DFT results

According to DFT-PBEsol, monoclinic intermetallic Fe4ZnGa in C2/m, No. 12 (FM configuration) has a density of states within about 0.4 eV of the Fermi energy of 0.514 states/eV per atom, a spin polarization around the Fermi energy of 2.91 % and a maximum spin magnetic moment on a single atom of 2.228 Bohr magnetons.